DFT results

We ran PBEsol on a (101̄) slab of intermetallic Sc₄Zn in C2/m and found that its surface energy σ is 1.4 J/m2.